Computed values

Calculations on a Mo dopant on a Si site (Mo_Si) in 4H-silicon carbide (4H polytype, charge -1, spin 3/2, on the quasi-cubic site of Si, about Cs symmetry, nucleus: C with 3 Si at 1.85 Å and 1 Mo at 2.09 Å, 2.09 Å from the atom with the most spin) with HSE06 yield a ¹³C Fermi contact term a of -11.7 MHz, a b(¹³C) (where A∥ = a + 2b) of 0.57 MHz, a spin density integrated over the atom's Voronoi cell of 0.060 electrons, a Ns↑ − Ns↓ in the atom's PAW sphere of -0.005 electrons and a PAW-sphere p spin population of the atom of -0.013 electrons.
Calculations on a substitutional O impurity paired with a substitutional Mg impurity (O_C–Mg_C) in cubic diamond (carbon) (charge +1, spin 3/2, about Cs symmetry, nucleus: C with 4 C at 1.53 to 1.55 Å, 2.33 Å from the atom with the most spin, mean of 2 alike) with r²SCAN on HSE06 geometries (remark: the ground state is unsure; in a test radical the isotropic part was over 25% off the all-electron value) yield a ¹³C Fermi contact term a of 15.0 MHz and a b(¹³C) (where A∥ = a + 2b) of 1.90 MHz.